Simulation summary

Task: estimate the r²SCAN molecular dynamics result for a recoiling O atom in InGaZnO4 (layered, Ga/Zn-ordered structure, axes b < a < c, bonded to 1 Ga and 3 In, 182-atom cell at 0 K, kicked about 3° off [100], 62° from pointing at a bonded neighbour, on a line that passes 0.9 Å from the In atom 3.9 Å ahead, one trajectory after a recoil of 14.3 eV) (remark: may be off, as a trajectory didn't conserve energy well).
Answer: closest In-In approach in the cell 3.09 Å, closest In-O approach in the cell 1.84 Å, closest In-Zn approach in the cell 3.23 Å, closest O-O approach in the cell 1.32 Å, closest O-Zn approach in the cell 1.82 Å and closest Zn-Zn approach in the cell 2.98 Å